Calculated properties

Formula & Space group & Functional & Result \\
\hline
Rb$_{2}$Cu$_{4}$Cm$_{4}$S$_{9}$ & C2/m, no. 12 & r²SCAN & Bader volume averaged over Rb sites 25.8 Å3; Bader volume averaged over Cu sites 14.1 Å3; ⟨V$_{Bader}$⟩(Cm) 19.1 Å3; Bader volume averaged over S sites 27.2 Å3 \\
Tl$_{3}$ThNp$_{2}$Te$_{6}$ (thallium thorium neptunium telluride) & C2/m, no. 12 & r2SCAN+rVV10 & Bader volume averaged over Tl sites 31.9 Å3; Bader volume averaged over Th sites 24.9 Å3; Bader volume averaged over Np sites 24.7 Å3; Bader volume averaged over Te sites 42.4 Å3 \\